## ordered Mg0.5Hg0.5Te(11-20) (R3m), thickness t = 9.2 Å
rVV10 results
ionization potential (IP): 5.40 eV

## ZnSiS3 (R3m)
PBE+D3(BJ) results
heat of formation: -0.56 eV per atom

## 2H-WSSe, 2D form, 1 ML
PBE+D3(BJ) results
heat of formation: -0.63 eV per atom

## ordered Ga0.4Al0.6As0.2Sb0.8 (Imm2)
PET-OMAD-S (machine-learned potential) results
heat of formation: -0.15 eV per atom

## Ti2AgCu (P4mm)
PBE results
remark: doubtful: it includes the strain energy of another functional's geometry
heat of formation: -0.06 eV per atom

## CrB-type ZrSi(010), thickness t = 14.8 Å
LDA results
remark: doubtful: it includes the strain energy of another functional's geometry
surface energy per unit area: 2.35 J/m2

## ordered In0.6Ga0.4As(11-20) (Cm), thickness t = 8.4 Å
r2SCAN results
electron affinity (EA): 3.88 eV

## Y2Sc2InN5 (R3m)
PBEsol results
calculated maximum bandgap in the neighbourhood of the Fermi energy: 0.516 eV
calculated energy gap between occupied and unoccupied states: 0.516 eV

## ordered Hf0.5Ti0.5SnS4 (C2/m)
PBEsol results
heat of formation: -0.90 eV per atom

## MgO(110), thickness t = 10.5 Å
PBE results
electron affinity (EA): 2.60 eV
lab value: MgO (Fm-3m): electron affinity = 1.2 eV

## ordered Zn0.125Cd0.875S0.5Se0.375Te0.125 (Pm)
PBEsol results
remark: doubtful: it includes the strain energy of another functional's geometry
heat of formation: -0.56 eV per atom

## Co2C (Pnnm)
r2SCAN results
density of states within about 0.2 eV of the Fermi energy: 0.882 states/eV per atom